Computed values

HSE06 + spin-orbit coupling run on Al0.5625Ga0.4375As0.4375Sb0.5625/Hg0.25Mg0.75S0.875Te0.125 heterostructure grown on InP(110) (remark: this method failed a lab check: barrier for electrons) finished: CBO (Hg0.25Mg0.75S0.875Te0.125 relative to Al0.5625Ga0.4375As0.4375Sb0.5625) = -0.674 eV
HSE06 + spin-orbit coupling run on SiGe (Ge content 87.5%)/zinc selenide heterostructure grown on Ge(110) (remark: this method failed a lab check: barrier for electrons) finished: CBO (ZnSe relative to Si0.125Ge0.875) = 0.0616 eV
HSE06 + spin-orbit coupling run on In0.125Al0.4375Ga0.4375N/AlGaN (Al content 12.5%) heterostructure grown on Al0.625Ga0.375N(0001) finished: CBO (Al0.125Ga0.875N relative to In0.125Al0.4375Ga0.4375N) = 0.0763 eV, calculated energy gap of In0.125Al0.4375Ga0.4375N = 3.59 eV, calculated energy gap of Al0.125Ga0.875N = 3.56 eV
HSE06 + spin-orbit coupling run on AlAsSb (Sb content 25%)/InAlAs (In content 75%) heterostructure grown on InP(001) finished: CBO (In0.75Al0.25As relative to AlAs0.75Sb0.25) = -0.538 eV, VBO (AlAs0.75Sb0.25 relative to In0.75Al0.25As) = -0.0836 eV, calculated energy gap of AlAs0.75Sb0.25 = 1.50 eV, calculated energy gap of In0.75Al0.25As = 0.878 eV